## the transition state of the gas-phase ligand exchange WBr5 + Al(CH3)3 → W(CH3)Br4 + Al(CH3)2Br, doublet path
ωB97X-V results
W-Br distance (breaking bond): 2.53 Å
W-Br Mayer bond order (breaking bond): 0.87
Al-C distance (breaking bond): 1.99 Å
Al-C Mayer bond order (breaking bond): 0.97
W-C distance (forming bond): 3.51 Å
W-C Mayer bond order (forming bond): 0.12